At the DFT (r2SCAN) level, intermetallic RbY18Au38 in P4/mmm shows an E_form of -0.86 eV per atom.

At the DFT (r2SCAN) level, CuMgSbO4 in Imma shows an E_form of -1.66 eV per atom.

According to DFT (r2SCAN), intermetallic Co2NbAl in P6_3/mmc has an E_form of -0.29 eV per atom.

According to r²SCAN+rVV10, rhombohedral double perovskite Ba2BiTaO6 has an E_form of -2.84 eV per atom.

At the DFT (r2SCAN) level, the calcium hafnium arsenide CaHfAs2 in R-3m shows an E_form of -1.36 eV per atom.

According to DFT (r2SCAN), Ag1 Al1 Ga1 K1 O4 in Pc has an E_form of -2.05 eV per atom.

According to r²SCAN+D4, Sb1 Te5 in C2 has an E_form of -0.02 eV per atom.

According to DFT (r2SCAN), K2TlIn9Ga6O24 in C2/m has an E_form of -1.86 eV per atom.